Q: What does r2SCAN give for rock-salt YN (Fm-3m) (+3.6% shear strain between [001] and [110]) (remark: without LO-TO splitting)?
A: The top optical phonon is 203 cm⁻¹.

Task: estimate the PBEsol result for InGa₂P₃ (#25) (remark: without LO-TO splitting).
Answer: top optical phonon 372 cm⁻¹